GeO₆Sr₂Zr (space group Fm3̄m, cubic), p-type carriers
functional: HSE06 + SOC
Seebeck coefficient α for a doping density of 1e+18/cm³ at 900 K: 837 uV/K
Seebeck coefficient α for a doping density of 1e+19/cm³ at 900 K: 639 uV/K
Seebeck coefficient α for a doping density of 1e+20/cm³ at 900 K: 440 uV/K
Seebeck coefficient α for a doping density of 1e+21/cm³ at 900 K: 243 uV/K

Cd₂Mg₂SeTe₃ (space group C2, monoclinic), p-type carriers
functional: HSE06 + SOC
Seebeck coefficient α for a doping density of 1e+18/cm³ at 900 K: 673 uV/K
Seebeck coefficient α for a doping density of 1e+19/cm³ at 900 K: 476 uV/K
Seebeck coefficient α for a doping density of 1e+20/cm³ at 900 K: 283 uV/K
Seebeck coefficient α for a doping density of 1e+21/cm³ at 900 K: 116 uV/K

Au₂BaS₄Sn (space group I222, orthorhombic), p-type carriers
functional: r²SCAN + SOC
remark: The undoped crystal's own electrons and holes change the coefficient by 10 μV/K or more up to 10¹⁸ per cm³ at 900 K, and the second set's often at heavier doping and lower temperature too. Those values hang on the gap, and on giving electrons and holes the same relaxation time. r2SCAN usually makes a gap too narrow. HSE06 gives these bands a gap of 1.46 eV
Seebeck coefficient α for a doping density of 1e+18/cm³ at 900 K: 566 uV/K
Seebeck coefficient α for a doping density of 1e+19/cm³ at 900 K: 388 uV/K
Seebeck coefficient α for a doping density of 1e+20/cm³ at 900 K: 198 uV/K
Seebeck coefficient α for a doping density of 1e+21/cm³ at 900 K: 55 uV/K

ZrS2 (space group P63mc), electrons
functional: HSE06 + SOC
Seebeck coefficient α for a doping density of 1e+18/cm³ at 900 K: -777 uV/K
Seebeck coefficient α for a doping density of 1e+19/cm³ at 900 K: -579 uV/K
Seebeck coefficient α for a doping density of 1e+20/cm³ at 900 K: -381 uV/K
Seebeck coefficient α for a doping density of 1e+21/cm³ at 900 K: -186 uV/K

Mg3In2Se6 (space group R3), electrons
functional: HSE06 + SOC
Seebeck coefficient α for a doping density of 1e+18/cm³ at 900 K: -437 uV/K
Seebeck coefficient α for a doping density of 1e+19/cm³ at 900 K: -245 uV/K
Seebeck coefficient α for a doping density of 1e+20/cm³ at 900 K: -92 uV/K

Sr2Ta2O7 (space group Cmcm), holes
functional: HSE06 + SOC
Seebeck coefficient α for a doping density of 1e+18/cm³ at 900 K: 811 uV/K
Seebeck coefficient α for a doping density of 1e+19/cm³ at 900 K: 613 uV/K
Seebeck coefficient α for a doping density of 1e+20/cm³ at 900 K: 415 uV/K
Seebeck coefficient α for a doping density of 1e+21/cm³ at 900 K: 223 uV/K

Sr3ZnSb2O9 (space group P-3m1), holes
functional: HSE06 + SOC
Seebeck coefficient α for a doping density of 1e+18/cm³ at 900 K: 851 uV/K
Seebeck coefficient α for a doping density of 1e+19/cm³ at 900 K: 652 uV/K
Seebeck coefficient α for a doping density of 1e+20/cm³ at 900 K: 454 uV/K
Seebeck coefficient α for a doping density of 1e+21/cm³ at 900 K: 257 uV/K

CdHg₄Se₄Te (space group I4̄m2, tetragonal), electron transport
functional: r²SCAN + SOC
remark: The undoped crystal's own electrons and holes change the coefficient by 10 μV/K or more up to 10¹⁸ per cm³ at 300 K, up to 10¹⁹ at 600 K and up to 10¹⁹ at 900 K, and the second set's often at heavier doping and lower temperature too. Those values hang on the gap, and on giving electrons and holes the same relaxation time. r2SCAN can close a real gap
Seebeck coefficient α for a doping density of 1e+18/cm³ at 900 K: -65 uV/K
Seebeck coefficient α for a doping density of 1e+19/cm³ at 900 K: -78 uV/K
Seebeck coefficient α for a doping density of 1e+20/cm³ at 900 K: -63 uV/K

Ag₃F₇Zr (space group Cm, monoclinic), electron transport
functional: r²SCAN + SOC
Seebeck coefficient α for a doping density of 1e+18/cm³ at 900 K: -592 uV/K
Seebeck coefficient α for a doping density of 1e+19/cm³ at 900 K: -395 uV/K
Seebeck coefficient α for a doping density of 1e+20/cm³ at 900 K: -205 uV/K
Seebeck coefficient α for a doping density of 1e+21/cm³ at 900 K: -65 uV/K

CGaY₃ (space group Pm3̄m, cubic), p-type carriers
functional: HSE06 + SOC
Seebeck coefficient α for a doping density of 1e+18/cm³ at 900 K: -14 uV/K
Seebeck coefficient α for a doping density of 1e+19/cm³ at 900 K: -12 uV/K
Seebeck coefficient α for a doping density of 1e+20/cm³ at 900 K: 13 uV/K
Seebeck coefficient α for a doping density of 1e+21/cm³ at 900 K: 98 uV/K

GeO₄Pt (space group C2/m, monoclinic), p-type carriers
functional: r²SCAN + SOC
Seebeck coefficient α for a doping density of 1e+18/cm³ at 900 K: 847 uV/K
Seebeck coefficient α for a doping density of 1e+19/cm³ at 900 K: 649 uV/K
Seebeck coefficient α for a doping density of 1e+20/cm³ at 900 K: 451 uV/K
Seebeck coefficient α for a doping density of 1e+21/cm³ at 900 K: 254 uV/K

CdLi₂Sn (space group F4̄3m, cubic), p-type carriers
functional: HSE06 + SOC
Seebeck coefficient α for a doping density of 1e+18/cm³ at 900 K: 31 uV/K
Seebeck coefficient α for a doping density of 1e+19/cm³ at 900 K: 34 uV/K
Seebeck coefficient α for a doping density of 1e+20/cm³ at 900 K: 57 uV/K
Seebeck coefficient α for a doping density of 1e+21/cm³ at 900 K: 53 uV/K

WO3 (space group P21/c), electrons
functional: r²SCAN + SOC
Seebeck coefficient α for a doping density of 1e+18/cm³ at 900 K: -697 uV/K
Seebeck coefficient α for a doping density of 1e+19/cm³ at 900 K: -499 uV/K
Seebeck coefficient α for a doping density of 1e+20/cm³ at 900 K: -302 uV/K
Seebeck coefficient α for a doping density of 1e+21/cm³ at 900 K: -126 uV/K

GeNb₃S₆ (space group P6₃/mcm, hexagonal), electron transport
functional: r²SCAN + SOC
remark: The undoped crystal's own electrons and holes change the coefficient by 10 μV/K or more up to 10²¹ per cm³ at 300 K, up to 10²¹ at 600 K and up to 10²¹ at 900 K, and the second set's often at heavier doping and lower temperature too. Those values, of which some even have their sign reversed, hang on the overlap, and on giving electrons and holes the same relaxation time. r2SCAN can close a real gap. HSE06 gives these bands no gap
Seebeck coefficient α for a doping density of 1e+18/cm³ at 900 K: 38 uV/K
Seebeck coefficient α for a doping density of 1e+19/cm³ at 900 K: 38 uV/K
Seebeck coefficient α for a doping density of 1e+20/cm³ at 900 K: 38 uV/K
Seebeck coefficient α for a doping density of 1e+21/cm³ at 900 K: 44 uV/K

AlCdSSb (space group R3m, rhombohedral), p-type carriers
functional: r²SCAN + SOC
remark: The undoped crystal's own electrons and holes change the coefficient by 10 μV/K or more up to 10¹⁸ per cm³ at 600 K and up to 10¹⁹ at 900 K, and the second set's often at heavier doping and lower temperature too. Those values hang on the gap, and on giving electrons and holes the same relaxation time. r2SCAN usually makes a gap too narrow. HSE06 gives these bands a gap of 0.83 eV
Seebeck coefficient α for a doping density of 1e+18/cm³ at 900 K: 80 uV/K
Seebeck coefficient α for a doping density of 1e+19/cm³ at 900 K: 339 uV/K
Seebeck coefficient α for a doping density of 1e+20/cm³ at 900 K: 182 uV/K
Seebeck coefficient α for a doping density of 1e+21/cm³ at 900 K: 80 uV/K

AgSnTm (space group P6₃mc, hexagonal), electron transport
functional: HSE
Seebeck coefficient α for a doping density of 1e+18/cm³ at 900 K: -28 uV/K
Seebeck coefficient α for a doping density of 1e+19/cm³ at 900 K: -28 uV/K
Seebeck coefficient α for a doping density of 1e+20/cm³ at 900 K: -29 uV/K
Seebeck coefficient α for a doping density of 1e+21/cm³ at 900 K: -31 uV/K

C₄H₇InO₅ (space group Cmcm, orthorhombic), electron transport
functional: r²SCAN + SOC
Seebeck coefficient α for a doping density of 1e+18/cm³ at 900 K: -616 uV/K
Seebeck coefficient α for a doping density of 1e+19/cm³ at 900 K: -418 uV/K
Seebeck coefficient α for a doping density of 1e+20/cm³ at 900 K: -228 uV/K
Seebeck coefficient α for a doping density of 1e+21/cm³ at 900 K: -80 uV/K

Fe(C₄H₄N₈)(SCN)₂·2H₂O (space group P1̄, triclinic), electron transport
functional: HSE06 + SOC
remark: The electrons are so heavy that they may hop rather than move in bands, which the calculation assumes
Seebeck coefficient α for a doping density of 1e+18/cm³ at 900 K: -748 uV/K
Seebeck coefficient α for a doping density of 1e+19/cm³ at 900 K: -550 uV/K
Seebeck coefficient α for a doping density of 1e+20/cm³ at 900 K: -351 uV/K
Seebeck coefficient α for a doping density of 1e+21/cm³ at 900 K: -140 uV/K

Cd₄F₆O (space group P4₂/nmc, tetragonal), electron transport
functional: r²SCAN + SOC
Seebeck coefficient α for a doping density of 1e+18/cm³ at 900 K: -510 uV/K
Seebeck coefficient α for a doping density of 1e+19/cm³ at 900 K: -314 uV/K
Seebeck coefficient α for a doping density of 1e+20/cm³ at 900 K: -137 uV/K

Ag₂GeHgS₃Te (space group Cm, monoclinic), electron transport
functional: r²SCAN + SOC
remark: The undoped crystal's own electrons and holes change the coefficient by 10 μV/K or more up to 10¹⁸ per cm³ at 600 K and up to 10¹⁹ at 900 K, and the second set's often at heavier doping and lower temperature too. Those values hang on the gap, and on giving electrons and holes the same relaxation time. r2SCAN usually makes a gap too narrow. HSE06 gives these bands a gap of 0.80 eV
Seebeck coefficient α for a doping density of 1e+18/cm³ at 900 K: -107 uV/K
Seebeck coefficient α for a doping density of 1e+19/cm³ at 900 K: -142 uV/K
Seebeck coefficient α for a doping density of 1e+20/cm³ at 900 K: -101 uV/K

AlCaHSi (space group P3m1, trigonal), p-type carriers
functional: HSE06 + SOC
Seebeck coefficient α for a doping density of 1e+18/cm³ at 900 K: 383 uV/K
Seebeck coefficient α for a doping density of 1e+19/cm³ at 900 K: 365 uV/K
Seebeck coefficient α for a doping density of 1e+20/cm³ at 900 K: 195 uV/K
Seebeck coefficient α for a doping density of 1e+21/cm³ at 900 K: 104 uV/K

GaGeO₃ (space group P3̄1m, trigonal), electron transport
functional: HSE06 + SOC
Seebeck coefficient α for a doping density of 1e+18/cm³ at 900 K: -484 uV/K
Seebeck coefficient α for a doping density of 1e+19/cm³ at 900 K: -289 uV/K
Seebeck coefficient α for a doping density of 1e+20/cm³ at 900 K: -118 uV/K

Al₂Ca₃P₄ (space group C2/c, monoclinic), p-type carriers
functional: r²SCAN + SOC
Seebeck coefficient α for a doping density of 1e+18/cm³ at 900 K: 566 uV/K
Seebeck coefficient α for a doping density of 1e+19/cm³ at 900 K: 370 uV/K
Seebeck coefficient α for a doping density of 1e+20/cm³ at 900 K: 187 uV/K
Seebeck coefficient α for a doping density of 1e+21/cm³ at 900 K: 71 uV/K

Ge₂K₂O₇Pb₂ (space group P3̄, trigonal), electron transport
functional: HSE06 + SOC
Seebeck coefficient α for a doping density of 1e+18/cm³ at 900 K: -650 uV/K
Seebeck coefficient α for a doping density of 1e+19/cm³ at 900 K: -452 uV/K
Seebeck coefficient α for a doping density of 1e+20/cm³ at 900 K: -260 uV/K
Seebeck coefficient α for a doping density of 1e+21/cm³ at 900 K: -108 uV/K